Calculated properties

| Formula | Symmetry | Functional | Difference between the direct and fundamental band gaps (HSE06+SOC) [eV] | SOC-induced band gap narrowing (HSE06) [eV] |
|---|---|---|---|---|
| CsCdSb | P-6m2 | HSE06 with spin-orbit coupling | 0.12 | 0.22 |
| SnHgCs2 | Cmcm, No. 63 | HSE06 with spin-orbit coupling | 0.00 | 0.02 |
| BiLaK2Te4 | P2/m, No. 10 | HSE06 with spin-orbit coupling | 0.14 | 0.68 |
| CsPbH3 | Pm-3m | HSE06 with spin-orbit coupling | 0.03 | -0.12 |
| ZnAl2S4 | Fd-3m | HSE06 with spin-orbit coupling | 0.00 | 0.02 |
| CuAcCl4 | I4_1/a, No. 88 | HSE06 with spin-orbit coupling | 0.06 | 0.00 |
| Zn2Lu3P3S2 | R3m, No. 160 | HSE06 with spin-orbit coupling | 1.35 | 0.05 |
| Al2ZnTe4 | Fd-3m, No. 227 | HSE06 with spin-orbit coupling | 0.05 | 0.24 |